DFT results

low-density non-crystalline InGaZnO4 (mass density 5.24 g/cm³), O atom (neighbours Ga at 1.85 Å (which has 4 O), Ga at 1.86 Å (4 O), In at 2.14 Å (5 O)), defect-free, melt-quenched sample 7, broadened by 1 eV, energy scale aligned to the experimental peak of ZnO by r²SCAN with half a core hole (remark: such values missed their lab check; a learned potential made the glass) => X-ray absorption onset E_onset at the O K edge (0.25 Mb criterion) 532.19 eV, E_centroid (O K-edge XAS, 528–548 eV) 539.03 eV, O K-edge XANES peak energy (peak 1 of 2) 536.5 eV, energy of the 2nd of 2 peaks in the O K-edge XANES 538.8 eV